Computed values

Formula, Case, Theory, Remark, Result
clean β-Si₃N₄(0001) slab, "Ti atom (bonded to 4 N, and to N of the surface) of intact adsorbed Ti(NMe2)4, adsorbate coverage of 0.67 per nm²", r2SCAN ΔSCF on r2SCAN+rVV10 geometries, "not checked against measurements; the surface is metastable, as it has a lower form; at best metastable, as a reacted form is lower; less sure for a transition metal in a compound", initial-state part of the Ti 2p3/2 shift (relative to Ti bonded to 4 N in gaseous Ti(NMe2)4) 3.97 eV
gaseous MoF5(NiPr2), name: (diisopropylamido)pentafluoromolybdenum, ωB97M-V//ωB97X-D3(BJ), -, Mo 4d share of the extra electron's orbital in the relaxed anion 68 %; F 2p share of the extra electron's orbital in the relaxed anion 23 %; share of the extra electron's orbital in the relaxed anion that lies outside the free atoms' occupied shells 6 %; root-mean-square radius of the extra electron's orbital in the relaxed anion 1.4 Å
AlCl3 adsorbed on Al/Cu-terminated θ-CuAl2(101), -, detailed balance with unit sticking on optB88-vdW//rev-vdW-DF2, the same calculation in rev-vdW-DF2 missed its lab check on binding energies, log10 of the desorption rate constant in s⁻¹ (200 °C) -0.4; log10 of the desorption rate constant in s⁻¹ (300 °C) 2.4; log10 of the desorption rate constant in s⁻¹ (400 °C) 4.3
gaseous Ag(OH), name: hydroxosilver, binary-encounter-Bethe (BEB) theory on G0W0 levels//ωB97X-D3(BJ), not checked against measurements, total electron-impact ionization cross section at 10 eV 0.152 Å²; total electron-impact ionization cross section at 12 eV 0.579 Å²; total electron-impact ionization cross section at 15 eV 1.61 Å²; total electron-impact ionization cross section at 20 eV 3.43 Å²; total electron-impact ionization cross section at 30 eV 5.77 Å²; total electron-impact ionization cross section at 50 eV 7.80 Å²
single phosphorus atom on the (100) face of rhodium, -, r2SCAN+rVV10, this method missed its lab check on barriers; the program warned about an electronic state, hopping diffusion barrier in the easiest direction 1.421 eV
pristine Pt(111) surface, "etch step XeF2(g) → F (on 1 Pt) + XeF (on 1 Pt) (XeF2 breaking its Xe-F bond), lateral cell area of 1.07 nm²", RPBE//r2SCAN+rVV10, not checked against measurements; a structure isn't fully relaxed; its electronic state is in doubt, activation barrier (from the adsorbed state) 0.12 eV; transition-state energy (relative to the separated reactants) 0.36 eV; reverse barrier 0.80 eV; overall barrier (largest rise from any state to a later one) 0.36 eV
clean RuO₂(110), "ordered monolayer of the amine C4H11N (R-NH2 → RNH2*, R = butyl), surface density 2.55 molecules per nm², 1 in each cell", r2SCAN+rVV10 on rev-vdW-DF2 geometries, "not checked against measurements; r2SCAN+rVV10's magnetism here may be an artefact; without spin, though the layer may be magnetic", "reaction energy per molecule (from the uncoated surface and the gas, negative if favourable) -2.54 eV"
amorphous In-Ga-Zn-O (In:Ga:Zn = 1:2:1), "O atom (bonded to 1 In, 1 Ga and 1 Zn; 3.58 Å from the defect) at interstitial H (charge -1; as a hydroxyl; nearest metals Zn at 2.3 Å, Ga at 2.6 Å, In at 2.7 Å, In at 2.7 Å and In at 2.8 Å)", r2SCAN, "not checked against measurements; a learned potential made the glass; metals trap two of the electrons, and in HSE06 such forms are almost never as stable as charge +1; includes a lasting rearrangement of the glass; without the cell's charged background, about 0.2 eV higher per unit of positive charge; with the core hole its sign may differ", initial-state O 1s binding-energy shift (relative to its element's mean in the defect-free film) -0.26 eV; initial-state O 1s binding-energy shift (relative to the same atom without the defect) 0.01 eV
a shorted capacitor of polar (Pca21) HfO2 (001) between Ti-ended TiB2(0001) electrodes, "8 cation planes thick, AlB2-type TiB2 strained to fit the film, abrupt single-domain model, polarization counted from cubic fluorite", r2SCAN+rVV10, not checked against measurements, out-of-plane electric field in the film (negative if it opposes the polarization) -2.5 MV/cm
"H atom transfer from adsorbed CHOH to the Si-terminated Mo₅Si₃(110) surface, leaving HCO*", -, r2SCAN+rVV10//rev-vdW-DF2, the same calculation in rev-vdW-DF2 missed its lab check, activation barrier from the adsorbed reactant 0.83 eV
the reaction SiH3N(CH3)2* → N(CH3)2* + SiH3* on Ru/Si-terminated CsCl-type RuSi(110) precovered with 3.1 PF3 per nm², 0.97 nm² cell, harmonic transition-state theory on rev-vdW-DF2, "this method missed its lab check on clean surfaces' barriers; the surface itself rearranges; no saddle was found on the path; may be too fast, as any rise to the separated fragments isn't counted", "log10 of the forward rate constant in s⁻¹ (200 °C) 1.9; log10 of the forward rate constant in s⁻¹ (300 °C) 3.8; log10 of the forward rate constant in s⁻¹ (400 °C) 5.1; log10 of the reaction probability per collision from the gas (300 °C, if the layer doesn't block it) -1.3"
CH₃CH(CH₃)OH* → CH₃C(CH₃)OH* + H* on Ir(111) with 2.5 Me-amd per nm², "1.61 nm² cell, Me-amd: N,N'-dimethylacetamidinate", harmonic transition-state theory on r2SCAN+rVV10//rev-vdW-DF2, "the same calculation in rev-vdW-DF2 missed its lab check on clean surfaces' barriers; any barrier to entering the layer is left out; may be too fast, as any rise to the separated fragments isn't counted", "log10 of the reaction probability per collision from the gas (300 °C, if the layer doesn't block it) -3.8"